formula  symmetry  method  remark  result
IrCuSrGe₂  I4̄m2  PET-OMat-S (machine-learned potential)  -  bulk modulus B_0 72 GPa
NbTaZr  P3m1  HSE06  doubtful: it includes the strain energy of another functional's geometry  formation energy from the elements 0.1 eV atom⁻¹